{"formula": "Li5In4", "sg": "P-3m1", "xc": "PET-OMat-S (machine-learned potential)", "volume per atom [A^3/atom]": 19.6}
{"formula": "SnSiO4", "sg": "C2221", "case": "(110) surface, 5.3 Å film", "xc": "revPBE+D3(BJ)", "computed energy band gap [eV]": 2.55}
{"formula": "GeSc2Te3S", "sg": "Imm2", "xc": "PW91", "remark": "doubtful: it includes the strain energy of another functional's geometry", "energy relative to the composition-weighted average of GeSc2Te4 and GeSc2S4 in their I-4m2 forms [meV per atom]": 60.58}
{"formula": "AsInPd2(100) slab", "sg": "#31", "case": "7.1 Å thick layer", "xc": "WC", "remark": "doubtful: it includes the strain energy of another functional's geometry", "γ_surf [J/m²]": 1.16}